Calculations on a surface Mg atom (bonded to 5 O, and to F of the adsorbate; 0.1 Å above the adsorbate-free surface's top heavy atom; one of 4 alike) beside intact adsorbed MoF6 on clean MgO(100) slab (adsorption density 0.71 nm⁻²) with r²SCAN+rVV10 (remark: a bond of the surface opens) yield a shortest bond length Mg-O of 2.01 Å, a longest bond length Mg-O of 2.28 Å and a bond length Mg-F (to the adsorbate) of 2.04 Å.